Computed values

r²SCAN predicts that SnO₂ (tetragonal, P42/mnm) with 2.08% Sb occupancy of the Sn site (5.7×10²⁰ cm⁻³) (neutral dopants in a periodic supercell, undoped r2SCAN lattice parameters, without SOC) (remark: not checked against measurements) has a band velocity relative to the undoped band's (corrected for the array's band folding, at the Fermi surface) of 1, a spectral weight kept by the unfolded band (at the Fermi surface) of 96 %, a share of the band on Sb (at the Fermi surface) of 4.1 % and a share of the band on the replaced atom before doping (at the Fermi surface) of 1.1 %. HSE06 on r²SCAN geometries gives carbon-doped GaAs (F-43m) with a dopant concentration of 8.1×10²⁰ atoms/cm³ (3.7% of the arsenic replaced) (neutral dopants in a periodic supercell, undoped r2SCAN lattice parameters, without SOC) (remark: not checked against measurements) a band velocity relative to the undoped band's (corrected for the array's band folding, at the Fermi surface) of 0.98, a spectral weight kept by the unfolded band (at the Fermi surface) of 97 %, a share of the band on C (at the Fermi surface) of 1.7 % and a share of the band on the replaced atom before doping (at the Fermi surface) of 2.7 %. TASK on r²SCAN geometries gives SnO₂ (P42/mnm) with a substitutional niobium concentration of 1.1×10²¹ cm⁻³ (4.17% of the tin positions) (neutral dopants in a periodic supercell, undoped r2SCAN lattice parameters, without SOC) (remark: not checked against measurements; dopant states pin the Fermi level, so the carrier count is an estimate) a band velocity relative to the undoped band's (corrected for the array's band folding, conduction band, at the level that one electron per dopant would reach) of 0.95, a spectral weight kept by the unfolded band (conduction band, at the level that one electron per dopant would reach) of 95 %, a share of the band on Nb (conduction band, at the level that one electron per dopant would reach) of 0.5 % and a share of the band on the replaced atom before doping (conduction band, at the level that one electron per dopant would reach) of 2.3 %. TASK on r²SCAN geometries gives a 3C-SiC crystal (F-43m) with 1.8×10²¹ arsenic atoms per cubic centimeter incorporated on 3.7% of its silicon sites (neutral dopants in a periodic supercell, undoped r2SCAN lattice parameters, without SOC) (remark: not checked against measurements) a band velocity relative to the undoped band's (corrected for the array's band folding, at the Fermi surface) of 0.99, a spectral weight kept by the unfolded band (at the Fermi surface) of 99 %, a share of the band on As (at the Fermi surface) of 5.1 % and a share of the band on the replaced atom before doping (at the Fermi surface) of 2.6 %. r²SCAN gives magnesium-doped GaAs (F-43m) with a dopant concentration of 8.1×10²⁰ atoms/cm³ (3.7% of the gallium replaced) (neutral dopants in a periodic supercell, undoped r2SCAN lattice parameters, without SOC) (remark: not checked against measurements) a band velocity relative to the undoped band's (corrected for the array's band folding, at the Fermi surface) of 0.94, a spectral weight kept by the unfolded band (at the Fermi surface) of 93 %, a share of the band on Mg (at the Fermi surface) of 0.8 % and a share of the band on the replaced atom before doping (at the Fermi surface) of 1.0 %. TASK on r²SCAN geometries predicts that B-doped Ge (Fd-3m, 6.8×10²⁰ cm⁻³, 1.56 at.% substitutional B) (periodic neutral impurities, r2SCAN lattice of the undoped host, spin-orbit coupling neglected, conduction band minimum taken at the L point) (remark: not checked against measurements) has a band velocity relative to the undoped band's (corrected for the array's band folding, at the Fermi surface) of 0.99, a spectral weight kept by the unfolded band (at the Fermi surface) of 99 %, a share of the band on B (at the Fermi surface) of 1.1 % and a share of the band on the replaced atom before doping (at the Fermi surface) of 1.6 %. LAK on r²SCAN geometries predicts that hexagonal ZnO (P63mc) with Lu substituting for 6.25% of the Zn atoms (2.6×10²¹ cm⁻³) (neutral dopants in a periodic supercell, undoped r2SCAN lattice parameters, without SOC) (remark: not checked against measurements) has a band velocity relative to the undoped band's (corrected for the array's band folding, at the Fermi surface) of 1, a spectral weight kept by the unfolded band (at the Fermi surface) of 97 %, a share of the band on Lu (at the Fermi surface) of 3.2 % and a share of the band on the replaced atom before doping (at the Fermi surface) of 2.7 %. r²SCAN gives a 3C-SiC crystal (F-43m) with 3.0×10²¹ gallium atoms per cubic centimeter incorporated on 6.25% of its silicon sites (neutral dopants in a periodic supercell, undoped r2SCAN lattice parameters, without SOC) (remark: not checked against measurements) a band velocity relative to the undoped band's (corrected for the array's band folding, at the Fermi surface) of 0.96, a spectral weight kept by the unfolded band (at the Fermi surface) of 72 %, a share of the band on Ga (at the Fermi surface) of 7.8 % and a share of the band on the replaced atom before doping (at the Fermi surface) of 1.7 %. r²SCAN gives Sn-doped Si (Fd-3m, 9.2×10²⁰ cm⁻³, 1.85 at.% substitutional Sn) (neutral dopants in a periodic supercell, undoped r2SCAN lattice parameters, without SOC) (remark: not checked against measurements) a band velocity relative to the undoped band's (corrected for the array's band folding, conduction band, at the level that one electron per dopant would reach) of 1, a spectral weight kept by the unfolded band (conduction band, at the level that one electron per dopant would reach) of 99 %, a share of the band on Sn (conduction band, at the level that one electron per dopant would reach) of 2.1 % and a share of the band on the replaced atom before doping (conduction band, at the level that one electron per dopant would reach) of 1.9 %. LAK on r²SCAN geometries gives β-Ga2O3 (C2/m) with Ce on 4.17% of the Ga sites (1.6×10²¹ cm⁻³) (periodic array of neutral dopants, site beside 6 O, at the undoped r2SCAN lattice, site symmetry m, no spin-orbit coupling) (remark: not checked against measurements; dopant states pin the Fermi level, so the carrier count is an estimate) a band velocity relative to the undoped band's (corrected for the array's band folding, conduction band, at the level that 0.5 electrons per dopant would reach) of 0.99, a spectral weight kept by the unfolded band (conduction band, at the level that 0.5 electrons per dopant would reach) of 91 %, a share of the band on Ce (conduction band, at the level that 0.5 electrons per dopant would reach) of 1.7 % and a share of the band on the replaced atom before doping (conduction band, at the level that 0.5 electrons per dopant would reach) of 2.2 %. TASK on r²SCAN geometries predicts that a 3C-SiC crystal (F-43m) with 3.0×10²¹ germanium atoms per cubic centimeter incorporated on 6.25% of its silicon sites (neutral dopants in a periodic supercell, undoped r2SCAN lattice parameters, without SOC) (remark: not checked against measurements) has a band velocity relative to the undoped band's (corrected for the array's band folding, conduction band, at the level that one electron per dopant would reach) of 0.99, a spectral weight kept by the unfolded band (conduction band, at the level that one electron per dopant would reach) of 99 %, a share of the band on Ge (conduction band, at the level that one electron per dopant would reach) of 5.7 % and a share of the band on the replaced atom before doping (conduction band, at the level that one electron per dopant would reach) of 4.7 %. TASK on r²SCAN geometries gives selenium-doped InP (F-43m) with a dopant concentration of 3.1×10²⁰ atoms/cm³ (1.56% of the phosphorus replaced) (periodically repeated neutral impurity, at the pure host's r2SCAN+rVV10 lattice constants, SOC not included) (remark: not checked against measurements) a band velocity relative to the undoped band's (corrected for the array's band folding, at the Fermi surface) of 0.99, a spectral weight kept by the unfolded band (at the Fermi surface) of 97 %, a share of the band on Se (at the Fermi surface) of 2.4 % and a share of the band on the replaced atom before doping (at the Fermi surface) of 0.7 %. r²SCAN gives R3m-structured InGaZnO₄ with 7.7×10²⁰ Si atoms per cubic centimeter in place of 6.25% of its Zn atoms (Ga/Zn layer-ordered crystal, periodic neutral dopants on Cs sites, pristine r2SCAN cell, no SOC) (remark: not checked against measurements) a band velocity relative to the undoped band's (corrected for the array's band folding, at the Fermi surface) of 1, a spectral weight kept by the unfolded band (at the Fermi surface) of 98 %, a share of the band on Si (at the Fermi surface) of 0.2 % and a share of the band on the replaced atom before doping (at the Fermi surface) of 0.5 %. TASK on r²SCAN geometries gives Si₃Ge (P-4m2) doped with 2.5×10²⁰ cm⁻³ phosphorus (2.08% of the Ge sites) (ordered alloy supercell, periodic charge-neutral doping, pristine r2SCAN lattice constants, SOC not included) (remark: not checked against measurements) a band velocity relative to the undoped band's (corrected for the array's band folding, at the Fermi surface) of 0.99, a spectral weight kept by the unfolded band (at the Fermi surface) of 97 %, a share of the band on P (at the Fermi surface) of 2.4 % and a share of the band on the replaced atom before doping (at the Fermi surface) of 0.9 %. HSE06 on r²SCAN geometries predicts that In2O3 (Ia-3) with W on 3.12% of the In sites (9.5×10²⁰ cm⁻³) (periodic array of neutral dopants, site beside 6 O, at the undoped r2SCAN lattice, site symmetry 2, no spin-orbit coupling) (remark: not checked against measurements; another form is close in energy, and other methods may prefer it) has a band velocity relative to the undoped band's (corrected for the array's band folding, at the Fermi surface) of 0.99, a spectral weight kept by the unfolded band (at the Fermi surface) of 98 %, a share of the band on W (at the Fermi surface) of 0.9 % and a share of the band on the replaced atom before doping (at the Fermi surface) of 1.6 %. r²SCAN gives Si₃Ge in the P-4m2 structure with 12.5% Sb occupancy of the Ge sublattice (1.5×10²¹ cm⁻³) (ordered alloy supercell, periodic charge-neutral doping, pristine r2SCAN lattice constants, SOC not included) (remark: not checked against measurements) a band velocity relative to the undoped band's (corrected for the array's band folding, at the Fermi surface) of 1.01, a spectral weight kept by the unfolded band (at the Fermi surface) of 98 %, a share of the band on Sb (at the Fermi surface) of 9.2 % and a share of the band on the replaced atom before doping (at the Fermi surface) of 4.4 %.